Simulation summary

1. ZrN (100) surface, bare before adsorption, with 14.3 × 10¹⁴ Br atoms/cm² adsorbed, surface area of 0.84 nm² per cell: r2SCAN+rVV10 (remark: a rebuilt layer, which a real surface needn't reach; from a provisional projection; its electronic state is in doubt) initial-state average ICOHP of the back bonds to N left unbroken, for surface Zr that gains 1 added Br neighbours -3.19 eV, mean ICOHP of remaining zirconium–nitrogen back bonds after the modification at surface Zr attached to 1 added Br -3.54 eV